Formula, Space group, Case, Method, Remark, Maximum atom-resolved spin moment [Bohr magnetons]
Ni5O8, C2/m, "(100) slab, 4.5 Å thick film", r2SCAN+rVV10, not the ground state, 1.438